We ran DFT-r2SCAN on the ditungsten pentoxide (331) surface (C2/c) and found that its work function is 4.65 eV.
We ran DFT-r2SCAN on the titanium aluminum tin nitride Ti8Al2Sn3N4 (Pm) and found that its total magnetic moment per atom is 0.00 Bohr magnetons per atom.
When O11 Rb2 Sb4 (C2/m) is calculated with DFT-r2SCAN, the formation enthalpy is -1.68 eV/atom.
When CaSmAlTiO6 (Pc) is calculated with DFT-r2SCAN, the modulus of elasticity in shear is 115 GPa and the tensile modulus is 289 GPa.
We ran r2SCANh on Lu4 O35 S1 Ta12 (Cm) and found that its formation enthalpy is -3.21 eV/atom.
We ran DFT-HSE06 on the bismuth nickel oxide Bi2NiO6 (P42/mnm) and found that its largest site-resolved magnetic moment is 1.72 μB, its net magnetization is 0.00 T and its energy of the lowest non-ferromagnetic order relative to the ferromagnetic state is -8 meV per magnetic atom.
When ScNb4Se8 (P63/mmc) is calculated with r2SCAN+rVV10 (remark: the magnetic order is undecided), the total magnetic moment per atom is 0.03 Bohr magnetons per atom.
When the cesium gallium fluoride CsGa3F8 (P4/nmm) is calculated with r2SCAN+rVV10, the total magnetic moment per atom is 0.00 Bohr magnetons per atom.
We ran DFT-r2SCAN on S1 Se2 Si12 Ti9 (Imm2) and found that its area-weighted mean surface energy from the Wulff construction is 0.60 J/m^2, its fractional area of the dominant set of symmetry-equivalent faces on the Wulff polyhedron is 73 %, its degree of flatness of the equilibrium particle shape is 5.49, its equilibrium crystal shape (ECS) elongation is 1.03, its Wulff shape sphericity Ψ is 0.59 and its energy of formation for a particle 5 nanometres in size is -0.644 eV/atom.
When a neutral vacant Ti site (Vac_Ti) in calcium titanium oxide CaTi2O4 (Cmcm) is calculated with r2SCAN+U, the total magnetic moment difference (cell with one vacancy minus perfect cell) is 0.00 μB.
We ran DFT-r2SCAN on Gd1 Ge38 Na1 S32 Se8 (P1) (remark: the magnetic order is undecided) and found that its total magnetic moment per atom is 0.09 Bohr magnetons per atom.
We ran DFT-r2SCAN on LiNiAu6 intermetallic (Pmmm) and found that its density ρ is 16.05 g/cm^3, its energy above the convex hull of competing phases is 64 meV per atom, its energy of cohesion is 3.47 eV/atom and its density of states at the Fermi level is 0.31 per eV per atom.